compound, symmetry, system, functional, result
Al3 B1 N4, Cm, -, PET-OMAD-S (machine-learned potential), V/N 9.3 Å3/atom
ordered In0.4Ga0.2Al0.4As0.2Sb0.8, C2, -, PBEsol, mixing enthalpy with respect to Imm2 Ga3Al2AsSb4 and Imm2 In3Al2AsSb4 3.552 meV per atom
ferroelectric SnPS3, -, -, HSE03, theoretical largest gap near EF 2.650 eV; theoretical energy of the lowest unoccupied state relative to the highest occupied state 2.650 eV
ordered Cd0.5Hg0.5Se0.5Te0.5, P3m1, -, LDA, incompressibility 51 GPa
MgCd2ZnS4, P3m1, "neutral S vacancy (next to 1 Mg and 3 Zn), 32-atom cell, from the pure elements", r²SCAN, ΔEf 4.28 eV
B1 Ti1, Pnma, "Hf_Ti, 25% Hf", PBEsol, unit-cell edge length a 6.176 angstrom; cell parameter along the b axis 3.081 angstrom; unit cell dimension c 4.629 angstrom; average bond length at the dopant site (7 nearest neighbors) 2.453 angstrom; relative variation of the volume per atom 5.843 %
Ti3AlC2, P63/mmc, "Hf substituting for Ti (3-fold site), 1 in 24", r²SCAN, DOS within ~0.4 eV of EF 0.295 states/eV per atom
Nb1 Se2, P63/mmc, -, PBE+D3(BJ), DOS within ~0.2 eV of EF 0.915 states/eV per atom